First-principles data

amorphous HfO2 with 6.7 OH per nm², carrying the product of O-H* + Ru(EtCp)(dmpd) → O-Ru(EtCp)* + Hdmpd, reaction Ru(EtCp)* + H2 → RuH* + EtCpH, 1.19 nm² cell, gas at 10 Pa by transition-state theory on rev-vdW-DF2//r2SCAN+rVV10 (remark: not checked against measurements; from a constrained structure, not a true saddle; one patch of a glass that a learned potential made; the reference surface relaxed to a lower form; with estimated vibrations) → log10 of the site-normalised net rate (s⁻¹) at 150 °C, parallel reactions not considered -27.1, log10 of the site-normalised net rate (s⁻¹) at 250 °C, parallel reactions not considered -20.4, log10 of the site-normalised net rate (s⁻¹) at 350 °C, parallel reactions not considered -15.9, log10 of the site-normalised net rate (s⁻¹) at 450 °C, parallel reactions not considered -12.7
bare (100) face of TiN, reaction Mo(CO)6 → Mo(CO)5* + CO* at a full inhibitor layer of benzotriazole (bound by benzotriazole → C6H4N3* + ½ H2; 5.0 per nm²), 1.78 nm² cell, gas at 10 Pa by transition-state theory on r2SCAN+rVV10 (remark: not checked against measurements; from a constrained structure, not a true saddle; the final products' energy is unknown; with estimated vibrations) → log10 of the site-normalised net rate (s⁻¹) at 150 °C, parallel reactions not considered -85.5, log10 of the site-normalised net rate (s⁻¹) at 250 °C, parallel reactions not considered -69.6, log10 of the site-normalised net rate (s⁻¹) at 350 °C, parallel reactions not considered -58.7
amorphous SiO2 surface bearing 4.1 OH groups per nm², reaction O-[C3H9Si]* + Ru(EtCp)(NC4H4) → O-Ru(NC4H4)* + [C3H9Si]EtCp (Ru(EtCp)(NC4H4) = (ethylcyclopentadienyl)(pyrrolyl)ruthenium) at a full inhibitor layer of (dimethylamino)trimethylsilane (bound by SiMe3(NMe2) + H* → SiC3H9* + C2H7N; 2.8 per nm²), 1.45 nm² cell, gas at 10 Pa by transition-state theory on rev-vdW-DF2//r2SCAN+rVV10 (remark: not checked against measurements; from a constrained structure, not a true saddle; one patch of a glass that a learned potential made; the final products' energy is unknown; the slab has a lower form; with estimated vibrations) → log10 of the site-normalised net rate (s⁻¹) at 150 °C, parallel reactions not considered -50.4, log10 of the site-normalised net rate (s⁻¹) at 250 °C, parallel reactions not considered -41.2, log10 of the site-normalised net rate (s⁻¹) at 350 °C, parallel reactions not considered -34.9
bare tungsten(110), reaction Hf(NMe2)4 → C8H23HfN4* + H* (by C-H scission; Hf(NMe2)4 = tetrakis(dimethylamido)hafnium) at a full inhibitor layer of 1-hexene (bound by BuCHCH2 → C6H11* + ½ H2; 3.4 per nm²), less one molecule per cell,, 1.48 nm² cell, gas at 10 Pa by transition-state theory on r2SCAN+rVV10 (remark: not checked against measurements; assumes that the H is carried off; with estimated vibrations) → log10 of the site-normalised net rate (s⁻¹) at 150 °C, parallel reactions not considered -5.1, log10 of the site-normalised net rate (s⁻¹) at 250 °C, parallel reactions not considered -5.5, log10 of the site-normalised net rate (s⁻¹) at 350 °C, parallel reactions not considered -5.6
bare Cu(111), reaction Ru(tmm)(CO)3 → Ru(tmm)(CO)2* + CO* (Ru(tmm)(CO)3 = tricarbonyl(trimethylenemethane)ruthenium) at a full inhibitor layer of 2,2,6,6-tetramethyl-3,5-heptanedione (enol) (bound by Hthd → C11H19O2* + ½ H2; 1.3 per nm²), less one molecule per cell,, 1.48 nm² cell, gas at 10 Pa by transition-state theory on optB88-vdW//r2SCAN+rVV10 (remark: not checked against measurements; an unconfirmed saddle; the inhibitors move aside, over an unknown barrier; the product can fall back, so it assumes a further step that takes 1 s; with estimated vibrations) → log10 of the site-normalised net rate (s⁻¹) at 150 °C, parallel reactions not considered 1.6